Calculated properties

Task: estimate the r2SCAN meta-GGA result for the (100) facet of AsAuTe (C2/m, No. 12) (slab thickness = 22.9 Å).
Answer: mean nearest-neighbour (NN) spacing 2.543 Å, film thickness (nucleus to nucleus) 21.70 Å and minimum nearest-neighbour distance 2.448 Å

Task: estimate the DFT-LDA result for the (110) facet of Al4Ni5Zr (P4/mmm, No. 123) (slab thickness = 8.2 Å).
Answer: average DOS within approximately ±0.2 eV of the Fermi level 0.676 states/eV per atom

Q: What does mBEEF give for ordered CuTa0.5Nb1.5Sb3 (Fmm2, No. 42)?
A: The E_f is -0.22 eV atom⁻¹.

Task: estimate the r2SCAN+D3(BJ)-ATM+SOC result for the Bi(Pd)^0 defect in Bi2Pd4Sr (I4/mcm, No. 140) (28-atom host supercell).
Answer: average DOS within approximately ±0.4 eV of the Fermi level 0.473 states/eV per atom

Q: What does DFT (PBEsol) give for AlMo4W (C2/m, No. 12)?
A: The average DOS within approximately ±0.4 eV of the Fermi level is 0.587 states/eV per atom.

Q: What does HSE06 hybrid DFT give for Ba2CuF6 (Cmce, No. 64)?
A: The E_f is -3.34 eV atom⁻¹.

Q: What does r2SCAN meta-GGA give for the V(Ni)^0 defect (next to 6 Al and 6 Ni) in Al4CuNi2 (R3m, No. 160) (28-atom host supercell)?
A: The average DOS within approximately ±0.4 eV of the Fermi level is 0.459 states/eV per atom.

Q: What does r2SCAN+rVV10 give for the V(Y)^0 defect in a sheet of Br2FY (36-atom host supercell)?
A: The ionization potential (IP) is 6.93 eV.

Q: What does GW (G₀W₀@PBEsol) give for ordered Ga0.5Al0.25In0.25Te0.25Se0.25S0.5 (Cm, No. 8)?
A: The calculated band gap Eg is 1.52 eV.

Q: What does AM05 give for the In(V) defect in BaF6V (R-3m, No. 166) (25% In-doped)?
A: The net μ_spin per cell is 2 Bohr magnetons and the highest spin magnetic moment among all atomic sites is 0.644 Bohr magnetons.

Task: estimate the DFT (PBEsol) result for the As(N) defect in Ba3F3N (P21/m, No. 11) (site fraction 1/4).
Answer: substitution energy -0.19 eV

Q: What does r2SCAN meta-GGA give for the Ge(B) defect in AgB2Ba2O6 (C2/m, No. 12) (site fraction 1/6)?
A: The length of lattice vector a is 10.95 Å, the b is 5.266 Å, the length of lattice vector c is 6.494 Å, the ⟨dNN⟩ (dopant site, 3-fold coordination) is 1.733 Å and the change in cell volume per atom is 5.468 %.

Task: estimate the SevenNet-l3i5 (machine-learned potential) result for AuGa2Pt (Pmc21, No. 26).
Answer: polycrystalline shear modulus in the Voigt-Reuss-Hill approximation 20.43 GPa, aggregate Young's modulus Y (VRH) 57.44 GPa, VRH Poisson's ratio 0.406, longitudinal wave speed cL in a polycrystal 3.204 km/s, transverse wave speed cT in a polycrystalline solid 1.277 km/s and Debye temperature derived from elastic moduli 165.5 K

Q: What does DFT (PBEsol) give for Cl6MnRbV (P312, No. 149)?
A: The average volume per atom is 27.9 Å³/atom.

Q: What does r2SCAN+rVV10 give for the (010) facet of Hf2NiSi2 (C2/m, No. 12) (slab thickness = 5.8 Å)?
A: The electron work function is 4.38 eV.

Q: What does rev-vdW-DF2 give for the Se(W)^0 defect (next to 3 S and 3 Se) in ordered WS0.5SeTe0.5 (P3m1, No. 156) (24-atom host supercell) (remark: doubtful: the k-points may have missed a band edge, or a crossing of bands)?
A: The calculated ε(lowest unoccupied) − ε(highest occupied) is 0.135 eV.

Task: estimate the DFT (PBEsol) result for the Cd(Sn) defect in rutile O2Sn (P42/mnm, No. 136) (site fraction 1/8) (remark: doubtful: the moment doesn't fit the electron count, so bands are partly filled on this k-mesh).
Answer: net μ_spin per cell 1.467 Bohr magnetons and highest spin magnetic moment among all atomic sites 0.187 Bohr magnetons

Task: estimate the r2SCAN meta-GGA result for the Hf(Ca) defect in CaO4Ti2 (Cmcm, No. 63) (site fraction 1/6).
Answer: average DOS within approximately ±0.4 eV of the Fermi level 0.449 states/eV per atom

Q: What does SevenNet-l3i5+D3(BJ) (machine-learned potential) give for a free-standing 2D crystal of ordered Hf0.25Zr0.75Se2 (R-3m, No. 166) (3 monolayers)?
A: The energy of cleavage is 0.43 J m⁻².

Q: What does MACE-MPA-0 (machine-learned potential) give for NbTa4W (P4/mmm, No. 123)?
A: The E_f is -0.04 eV atom⁻¹.

Task: estimate the HSE06 hybrid DFT result for the N(C) defect in CSi3 (P-6m2, No. 187) (site fraction 1/8).
Answer: substitution energy 0.30 eV

Q: What does HSE12s give for the P(N) defect in Mn2NPd (C2/m, No. 12) (site fraction 1/8)?
A: The net μ_spin per cell is 0.876 Bohr magnetons and the highest spin magnetic moment among all atomic sites is 3.905 Bohr magnetons.

Q: What does PET-MAD-S 1.6 (machine-learned potential) give for a neutral Al-on-Ti antisite (site 3 of 5) in Ti5NbAl2C4 (P3m1) (48-atom cell, from the pure elements)?
A: The defect formation energy is 1.61 eV.

Q: What does HSE06 hybrid DFT give for the Ba(Sr) defect in Pd4SiSr (Pmma, No. 51) (site fraction 1/4)?
A: The substitution energy is 0.31 eV.